monoclinic HfO2, nickel substituting for hafnium (NiHf), charge +1, spin 1/2, about C1 symmetry, nucleus: Hf with 7 O at 2.04 to 2.37 Å, 2.37 Å from the atom with the most spin by DD-PBE0 on HSE06 geometries (remark: hardly checked against measurements for such a metal; a lower, rearranged state exists; the ground state is unsure; the isotropic part lacks core polarization) → isotropic ¹⁷⁷Hf hyperfine coupling a -10.7 MHz, axial ¹⁷⁷Hf hyperfine coupling b (A∥ = a + 2b) -0.47 MHz
HfSiO4 in I41/amd, interstitial H, charge 0, spin 1/2, about C2 symmetry, nucleus: Hf with 8 O at 2.11 to 2.26 Å, 3.23 Å from the atom with the most spin, mean of 2 alike by hybrid DFT (HSE06) (remark: this charge is never the stable one; the isotropic part lacks core polarization) → isotropic ¹⁷⁷Hf hyperfine coupling a -2.77 MHz, axial ¹⁷⁷Hf hyperfine coupling b (A∥ = a + 2b) 0.20 MHz
HfZrO4 in #7, hydrogen–hydrogen defect pair (H_{i}–H_{i}), polar orthorhombic phase, Hf and Zr in alternate (001) planes, charge -1, spin 1/2, about C1 symmetry, nucleus: Hf with 7 O at 2.06 to 2.24 Å, 6.36 Å from the atom with the most spin, mean of 2 alike by PBEsol on HSE06 geometries (remark: hardly checked against measurements for such a metal; this charge is never the stable one; the isotropic part lacks core polarization) → isotropic ¹⁷⁷Hf hyperfine coupling a 18.3 MHz, axial ¹⁷⁷Hf hyperfine coupling b (A∥ = a + 2b) 0.56 MHz